| crystal | space group | system | theory | remark | highest phonon wavenumber at q = 0 (without LO–TO splitting) [1/cm] |
|---|---|---|---|---|---|
| HgPbSe2 | P3m1 | - | PBE+D3(BJ) | without LO-TO splitting | 172 |
| NaCaAsO4 | Pnma | +4.5% biaxial strain in the (001) plane | DFT (PBE) | without LO-TO splitting | 813 |
| AlScYN3 | Imm2 | - | SevenNet-l3i5 (machine-learned potential) | without LO-TO splitting | 627 |
| ZrSnS4 | - | sheet | rev-vdW-DF2 | without LO-TO splitting | 339 |